When orthorhombic Ni$_2$GaSb in Pmn2$_1$ is calculated with PBEsol, the cell parameter a is 3.632 Å, the unit-cell edge length b is 5.541 Å, the c is 5.866 Å, the D$_{calc}$ is 8.689 g/cm^3, the avg. NN distance r$_{NN}$ is 2.419 Å and the distance from nickel to the closest atom in its first coordination shell is 2.381 Å.